Calculated properties

| Crystal | Space group | Case | Theory | Remark | Result |
|---|---|---|---|---|---|
| NiCo8Pd2 | C2/m, #12 | - | DFT (r2SCAN) | - | average DOS within approximately ±0.4 eV of the Fermi level 0.815 states/eV per atom; spin polarization near the Fermi level -68.22 %; largest local spin magnetic moment μ_spin 2.061 μB |
| Sc4SbTe3 | Pmmm, #47 | - | MS-B86bl | - | average DOS within approximately ±0.4 eV of the Fermi level 0.612 states/eV per atom |
| Ti8SiGeC4S2 | Imm2 | at 8 GPa | DFT (PBEsol) | - | average DOS within approximately ±0.4 eV of the Fermi level 0.322 states/eV per atom |
| CdMg2Li9O3 | P-3m1, #164 | - | DFT (r2SCAN) | doubtful | average DOS within approximately ±0.4 eV of the Fermi level 0.379 states/eV per atom |
| Mo2HfS8 | C2/m, #12 | - | r²SCAN+rVV10 | - | average DOS within approximately ±0.4 eV of the Fermi level 0.181 states/eV per atom |
| GaMnGe | P4/nmm, #129 | non-spin-polarized | r²SCAN-L | - | average DOS within approximately ±0.4 eV of the Fermi level 0.862 states/eV per atom |
| GaHf4Se8 | F-43m, #216 | with the lattice vectors of Hf4GaS8 | DFT (r2SCAN) | - | average DOS within approximately ±0.4 eV of the Fermi level 0.342 states/eV per atom |
| AlCu2Ti | Pm-3m, #221 | - | DFT (r2SCAN) | - | average DOS within approximately ±0.4 eV of the Fermi level 0.478 states/eV per atom; spin polarization near the Fermi level 0.57 %; largest local spin magnetic moment μ_spin 1.034 μB; ΔE relative to the Fm-3m configuration 95.22 meV per atom |
| TaNbWMo | P4222 | - | HSE12s | - | average DOS within approximately ±0.4 eV of the Fermi level 0.664 states/eV per atom |
| Nb2CaSrO6 | Pmn21, #31 | +2.25% uniaxial deformation along [010], cell otherwise fixed | DFT (r2SCAN) | - | average DOS within approximately ±0.4 eV of the Fermi level 0.307 states/eV per atom; strain-induced change in total energy 4.712 meV per atom; stress along the uniaxial loading direction (positive for tension) 5.727 GPa |
| Ba2Nb5O9 | P4/mmm | +0.75% biaxial strain in the (100) plane | v2-sregTM | - | average DOS within approximately ±0.4 eV of the Fermi level 0.199 states/eV per atom |
| AuBF5 | P4/n, #85 | - | rVV10 | doubtful: differences from other cells or methods may come from unequal k-meshes, smearings or other settings | average DOS within approximately ±0.4 eV of the Fermi level 0.198 states/eV per atom |
| Hf2Zr3Se4Te6 | Cm | -4.5% uniaxial strain along [100], other dimensions held | r²SCAN+D3(BJ) | - | average DOS within approximately ±0.4 eV of the Fermi level 0.218 states/eV per atom; strain-induced change in total energy 14.25 meV per atom; stress along the uniaxial loading direction (positive for tension) -3.716 GPa |
| VCr3MgSe8 | R3m, #160 | with the lattice vectors of MgCr3VS8 | DFT (PBEsol) | doubtful: this method may have relaxed the cell to another structure than the given one | average DOS within approximately ±0.4 eV of the Fermi level 0.452 states/eV per atom; spin polarization near the Fermi level -40.82 %; largest local spin magnetic moment μ_spin 0.905 μB |
| Zn3MgSr4 | I41/amd, #141 | - | DFT (PBEsol) | - | average DOS within approximately ±0.4 eV of the Fermi level 0.749 states/eV per atom; ΔE relative to the P4/mmm configuration -3.297 meV per atom |
| Sr2HfZrP4 | Cmmm | P2/m order with 62% unlike pairs | DFT (PBEsol) | - | average DOS within approximately ±0.4 eV of the Fermi level 0.255 states/eV per atom; ΔE relative to the P2/m ordered structure (46% unlike pairs) 297.3 meV per atom |
| In3NiSc4 | P4/mmm, #123 | ferromagnetic | WC | - | average DOS within approximately ±0.4 eV of the Fermi level 0.789 states/eV per atom; largest local spin magnetic moment μ_spin 0.000 μB |
| AlNi5Re | P4/mmm, #123 | - | hybrid DFT (HSE06) | - | average DOS within approximately ±0.4 eV of the Fermi level 0.643 states/eV per atom; G_VRH 43.94 GPa; E_VRH 121.8 GPa; maximum phonon frequency at Γ (simulation cell) 389.6 cm-1; Poisson's ratio (Hill) 0.386; vL (polycrystal) 4.900 km/s |
| Pt5Cr | Pm, #6 | - | optB86b-vdW | - | average DOS within approximately ±0.4 eV of the Fermi level 1.270 states/eV per atom; largest local spin magnetic moment μ_spin 2.501 μB |
| Ta3NbC2 | C2/m, #12 | - | rev-vdW-DF2 | - | average DOS within approximately ±0.4 eV of the Fermi level 0.314 states/eV per atom |
| Cu3AsSe4 | Amm2, #38 | - | DFT (PBEsol) | - | average DOS within approximately ±0.4 eV of the Fermi level 0.534 states/eV per atom; ΔE relative to the I-42m configuration 46.34 meV per atom |
| CoZrSi | Pnma, #62 | +2.4% equibiaxial strain in (010) | rev-vdW-DF2 | - | average DOS within approximately ±0.4 eV of the Fermi level 0.739 states/eV per atom |
| InZnPd2Pt4Mg8 | P2/m, #10 | - | DFT (PBEsol) | - | average DOS within approximately ±0.4 eV of the Fermi level 0.314 states/eV per atom |
| InSb2Se4 | C2/m | C2/m order with 40% unlike pairs | r²SCAN+D3(BJ) | - | average DOS within approximately ±0.4 eV of the Fermi level 0.370 states/eV per atom |